DFT results

When (NH)_Se in free-standing monolayer 2H-WSe₂ is calculated with dielectric-dependent range-separated hybrid r2SCAN, the most stable charge with Fermi level in mid gap is 0.00 e and the only stable charge is 0.00 e.
We ran rev-vdW-DF2 on Pd_ads on free-standing monolayer penta-PdS₂ and found that its most stable charge with Fermi level in mid gap is 0.00 e.
We ran HSE06 on Cu on Hf's site in free-standing monolayer 1T-HfS2 (remark: a further charge may be stable) and found that its most stable charge with Fermi level in mid gap is -1 e, its highest stable charge is 1 e and its lowest stable charge is -2 e.
When an adatom of S on the Se face of free-standing Janus 2H-MoSSe monolayer is calculated with HSE06, the most stable charge with Fermi level in mid gap is 0.00 e and the only stable charge is 0.00 e.
When Zr-for-Mo substitution in a freestanding 2H-phase MoTe₂ monolayer is calculated with HSE06 (remark: a charge is only barely stable), the most stable charge with Fermi level in mid gap is -1 e, the highest stable charge is 1 e and the lowest stable charge is -2 e.
We ran HSE06 on an adatom of Cu on free-standing monolayer 2H-MoS2 and found that its most stable charge with Fermi level in mid gap is 1 e, its highest stable charge is 1 e and its lowest stable charge is 0.00 e.
We ran dielectric-dependent range-separated hybrid r2SCAN on an adatom of Cl on free-standing monolayer 1T-PtSe2 and found that its most stable charge with Fermi level in mid gap is 0.00 e, its highest stable charge is 1 e and its lowest stable charge is -1 e.
We ran rev-vdW-DF2 on an adatom of O on free-standing monolayer 2H-WS2 and found that its most stable charge with Fermi level in mid gap is 0.00 e.
We ran HSE06 on an adatom of O on free-standing monolayer ZrNCl (β) (remark: a charge is only barely stable) and found that its most stable charge with Fermi level in mid gap is 0.00 e, its highest stable charge is 0.00 e and its lowest stable charge is -2 e.
When Re on W's site in free-standing monolayer WSSe (Janus 2H) is calculated with dielectric-dependent range-separated hybrid r2SCAN, the most stable charge with Fermi level in mid gap is 1 e, the highest stable charge is 1 e and the lowest stable charge is -1 e.
When Ag on In's site in free-standing monolayer InSe is calculated with HSE06 (remark: a charge is only barely stable), the most stable charge with Fermi level in mid gap is 0.00 e, the highest stable charge is 0.00 e and the lowest stable charge is -2 e.
When substitutional Nb on the Ti site in freestanding TiS₃ monolayer is calculated with r2SCAN+rVV10, the most stable charge with Fermi level in mid gap is 0.00 e.
We ran rev-vdW-DF2 on Sb on Ga's site in free-standing monolayer GaTe and found that its most stable charge with Fermi level in mid gap is 0.00 e.
We ran HSE06 on Se adsorbed on free-standing single-layer h-BN and found that its most stable charge with Fermi level in mid gap is 0.00 e, its highest stable charge is 0.00 e and its lowest stable charge is -1 e.
When substitutional defect Mn_Zr in an unsupported 1T-ZrS₂ sheet one monolayer thick is calculated with r2SCAN+rVV10, the most stable charge with Fermi level in mid gap is 0.00 e.
We ran r2SCAN+rVV10 on W-for-Mo substitution in a freestanding 2H-phase MoSe₂ monolayer and found that its most stable charge with Fermi level in mid gap is 0.00 e.